Calculated properties

* amorphous SiO2 with 4.1 OH per nm², band of the O-H stretch of OH bonded to Hf (one mode per cell) at the reacting site after the step (O)2Hf(NEtMe)2* + H2O → (O)2Hf(NEtMe)(OH)* + HNEtMe (earlier: Hf(NEtMe)4 binds at O-H and loses NEtMe as HNEtMe, then the grafted group loses NEtMe as HNEtMe to another O-H), 1.5 nm² cell: DFT (PBEsol) (remark: such values missed their lab check in r2SCAN+rVV10; one small patch, and a learned potential made the glass; the product may have lower forms) ν̃_harm 3800 cm-1